1. amorphous Ga-Zn mixed oxide with a molar Ga-to-Zn ratio of 1:2, Zn atom (bonded to 4 O; 2.48 Å from the defect) at an O vacancy holding two H (charge +2; as one H on metal and a hydroxyl; the missing O was bonded to 2 Ga and 1 Zn; nearest metals Ga at 1.8 Å, Ga at 1.9 Å, Zn at 2.3 Å, Zn at 2.7 Å and Zn at 3.6 Å): DFT-r2SCAN (remark: not checked against measurements; a learned potential made the glass; without the cell's charged background, about 0.2 eV higher per unit of positive charge; with the core hole its sign may differ) Zn 1s XPS binding energy shift (initial-state approximation) referenced to the mean of all Zn sites in the defect-free film 0.53 eV, initial-state Zn 1s core-level binding energy shift relative to the same atom in the defect-free structure 0.56 eV
2. anatase TiO<sub>2</sub> in I4<sub>1</sub>/amd, Rh<sub>Ti</sub>: r²SCAN with HSE06 band edges minimum stable charge q<sub>min</sub> -1 e
3. 4H-SiC in P6<sub>3</sub>mc, nearest-neighbor P<sub>C</sub>–O<sub>i</sub> pair, lowest-energy configuration for each charge state: DFT-HSE06 (remark: not checked against measurements) min eig(P<sub>ij</sub>), elastic dipole tensor, q = -1, E<sub>F</sub> − E<sub>VBM</sub> = 0 (positive for expansion) 28.9 eV, intermediate principal value of the elastic dipole tensor (positive = expansive) for charge state -1, Fermi level at the VBM 30.3 eV, elastic dipole tensor, max. principal value (q = -1, E<sub>F</sub> at VBM, > 0 for expansion) 35.4 eV
4. unsupported 5-cation-layer (111) slab cleaved from ferroelectric o-Hf<sub>0.5</sub>Zr<sub>0.5</sub>O<sub>2</sub> (Pca21), polar axis along c, alternating Hf and Zr planes, 6 H<sub>2</sub>O adsorbed per 45 Å² surface cell on each side: one-shot HSE06 on r²SCAN+rVV10 orbitals and geometries (remark: not checked against measurements; some molecules are loosely bound and turn easily; sensitive to the arrangement of H; the k-mesh can miss a band edge) electron affinity from the bulk CBM at the positive polar surface 0.02 eV, bulk-based EA of the negatively polarized surface 2.77 eV
5. O vacancy near the interface of Hf<sub>0.5</sub>Zr<sub>0.5</sub>O<sub>2</sub>/SiO<sub>2</sub> on Si(001), 1.7 Å into the amorphous SiO2 from interface 3, the second interface of SiO2 with Hf0.5Zr0.5O2, at a site bonded to 2 Si: DFT-r2SCAN (remark: one site in one model; one charge is only metastable; not converged with the cell's size; the same calculation in HSE06 missed its lab check) (+2/0) charge transition level above the Si VBM -0.29 eV
6. initially clean TiN(100) after adsorption of 11.2 Br atoms per nm², 0.71 nm² surface cell: r²SCAN+rVV10 (remark: a rebuilt layer, which a real surface needn't reach) total number of ruptured back bonds in the cell 5
7. Au(111) (clean surface), ordered monolayer of the thiol C6HF5S (R-SH → RS* + ½ H2, R = pentafluorophenyl), areal density 2.75 nm⁻², 1-molecule supercell: optB88-vdW on rev-vdW-DF2 geometries (remark: not checked against measurements; noisy by about 0.05 eV; without the herringbone reconstruction) work function of the unfunctionalized surface 5.49 eV
8. Cu native-oxide surrogate, Cu<sub>2</sub>O(100) with 5.6 bridging OH per square nanometer, reaction [C4H12NSi]* + Ru(tmm)(CO)3 → [C4H12NSi]Ru(tmm)(CO)2* + CO (Ru(tmm)(CO)3 = tricarbonyl(trimethylenemethane)ruthenium) at a full inhibitor layer of bis(dimethylamino)dimethylsilane (bound by SiMe2(NMe2)2 + H* → SiC4H12N* + C2H7N; 1.4 per nm²), 1.43 nm² supercell: r²SCAN+rVV10 (remark: not checked against measurements; an unconfirmed saddle) transition-state energy relative to the separated reactants 1.51 eV, reaction barrier from the adsorbed state 2.22 eV